DFT results

crystal & space group & case & theory & remark & result \\
\hline
hydroxylated monoclinic HfO2(001) with 7.6 bridging OH/nm² & - & reaction O-H* + ZrCp(NMe2)3 → O-Zr(C5H5)(NMe2)2* + HNMe2 (first ligand exchange), 1.06 nm² surface cell & rev-vdW-DF2//r2SCAN+rVV10 & not checked against measurements; includes a rearrangement after desorption & product desorption energy -0.20 eV \\
SiF4 adsorbate on TiN(111) capped with a saturated NH layer in place of the next N layer & - & not dissociated, surface concentration 1.08E14 cm-2 & r2SCAN+rVV10 & an idealized termination & total Bader charge summed over the adsorbate atoms, net of nuclear charge -0.03 e; Φ(with adsorbate) − Φ(without adsorbate) 0.07 eV \\
LuOs2 & P63/mmc & r2SCAN structure & PBEsol + Boltzmann transport with a constant mean free path & not checked against measurements & Δρ⊥/ρ0 (orbital, averaged over three axes, Bλ = 100 T·nm) 1.8 %; Δρ⊥/ρ0 (orbital, averaged over three axes, Bλ = 1000 T·nm) 47 %; ordinary (orbital) longitudinal magnetoresistance averaged over three axes at a field–mean-free-path product of 100 T nm 0.74 %; ordinary (orbital) longitudinal magnetoresistance averaged over three axes at a field–mean-free-path product of 1000 T nm 16 % \\
RuSi & Pm-3m & Si on Ru's site paired with one Ru vacancy & RPBE & not checked against measurements; may depend on the cell's size & binding energy Eb for Ru vacancy and Si on Ru's site (positive = bound) 0.36 eV \\
gas-phase dissociative electron attachment e⁻ + AlCl(OiPr) → AlCl⁻ + OiPr & - & - & ωB97M-V//ωB97X-D3(BJ) & not checked against measurements & Eth (thermochemical, 0 K) 2.65 eV \\
LaSn & Cmcm, No. 63 & r²SCAN geometry, c < a < b setting & GGA-PBEsol & - & specific Sharvin conductance, (001) plane 0.528 ×10¹⁵ S/m²; specific Sharvin conductance, (100) plane 0.158 ×10¹⁵ S/m²; specific Sharvin conductance, (010) plane 0.271 ×10¹⁵ S/m²; specific Sharvin conductance, (110) plane 0.176 ×10¹⁵ S/m²; specific Sharvin conductance, (101) plane 0.398 ×10¹⁵ S/m²; specific Sharvin conductance, (011) plane 0.498 ×10¹⁵ S/m² \\
fcc copper (111) surface beneath a thin melt-quenched layer of AlN & - & layer areal density 43 atoms/nm², average of 2 samples, 89 Å² in-plane cell & r²SCAN & a learned potential made the layer & avg. Cu-Al bond length, deposit–substrate 2.81 angstrom; avg. Cu-N bond length, deposit–substrate 2.21 angstrom \\
the reaction SiHCl3* → SiHCl2* + Cl* on Si-terminated C49-TiSi2(021) (axes a < c < b) & - & - & harmonic transition-state theory on RPBE//rev-vdW-DF2 & a lower path, on which other bonds change too, may exist; the saddle is mainly another motion than the bond's breaking; further bonds break past the saddle; the reactant is unbound in this method, so this means little & 200 °C forward rate constant, log10(k/s⁻¹) 3.4; 300 °C forward rate constant, log10(k/s⁻¹) 4.9; 400 °C forward rate constant, log10(k/s⁻¹) 5.9 \\
gas-phase reaction RuO4 + Si(NH2)4 → RuO3(NHSi(NH2)3)(OH) & - & second reactant: a molecular model of an amino group; surface modeled: silicon nitride & transition-state theory with Eckart tunneling on ωB97M-V//ωB97X-D3(BJ) & not checked against measurements; spin-contaminated; part of the path wasn't followed, so the barrier may be higher & log10 of the high-pressure-limit rate constant (cm³ molecule⁻¹ s⁻¹) at 100 °C -31.5; log10 of the high-pressure-limit rate constant (cm³ molecule⁻¹ s⁻¹) at 200 °C -27.8; log10 of the high-pressure-limit rate constant (cm³ molecule⁻¹ s⁻¹) at 300 °C -25.3; log10 of the high-pressure-limit rate constant (cm³ molecule⁻¹ s⁻¹) at 400 °C -23.5 \\
V_O in amorphous Ga-Zn-O (Ga:Zn = 1:5 at. ratio) & - & simulation cell of 150 atoms, sample ID 3, Fermi level at the conduction band bottom, energies vs. ½O2 & r²SCAN & a learned potential made the glass; not checked against measurements & E_f + Em (lowest formation energy, long-range migration barrier), q = +2 4.27 eV \\
a-SiO2 surface at a coverage of 4.1 OH/nm² & - & band of the rock of CH3 bonded to Si (the highest in wavenumber of 3 such; 3 modes per cell) at the reacting site after the step O-H* + SiMe3(OEt) → O-SiMe3* + EtOH, cell area 1.5 nm² & r2SCAN+rVV10 & one small patch, and a learned potential made the glass; the product may have lower forms & assigned motion's contribution to the vibrational band 75 % \\
germanium–lanthanum neutral-atom pair in isolation & - & b = 0 trajectory on the lowest electronic state found, as a function of relative translational energy & scalar-relativistic PBE0 & not checked against measurements & r_min(E = 1 eV) 1.970 angstrom; r_min(E = 3 eV) 1.882 angstrom; r_min(E = 10 eV) 1.701 angstrom; r_min(E = 30 eV) 1.469 angstrom; r_min(E = 100 eV) 1.173 angstrom; r_min(E = 300 eV) 0.908 angstrom \\